DFT results

F9Li3Ni2 (P1) by r2SCAN+U => net magnetic moment μ 0.14 μ_B/atom
MnNdSi (P4/nmm) by r²SCAN => atomic volume 21.0 Å3/atom
BeMn3O4 (P-43m) by r2SCAN+U => formation enthalpy -2.16 eV per atom
TiVB3 (Pmma) by r²SCAN => net magnetic moment μ 0.00 μ_B/atom
Fe(OH)2F (Cc) by r2SCAN+U => formation enthalpy -1.62 eV per atom
calcium peroxide (Pnma) by a fit to the RPA's screening (on r2SCAN's bands) => range-separation parameter μ 1.43 Å⁻¹
NaBiO3 (Pnna) by r²SCAN => ρ_calc 6.66 g/cm3, formation energy with respect to competing phases 12 meV atom⁻¹, cohesion energy 3.64 eV per atom; vs lab value: NaBiO3 (R-3): density 6.5 g/cm³ (given as relative density)
MnO6SnSr2 (I4/m) by r²SCAN => largest atomic magnetic moment 2.49 μ_B, magnetisation μ0M 0.00 T, magnetic energy difference ΔE = E_other − EFM (lowest-energy other order) -6.3 meV per magnetic atom